Q: What does rev-vdW-DF2 give for TiBr2(ads) → TiBr(ads) + Br(ads) on TiN(100) with mixed N/Ti termination?
A: The transition-state Ti–Br bond length for the bond being broken is 4.13 Å, the absolute value of the transition-state imaginary frequency, frozen slab is 23 cm⁻¹, the total net Bader charge of the adsorbed species in the TS geometry is -0.34 e and the zero-point energy contribution to the forward activation barrier is -0.02 eV.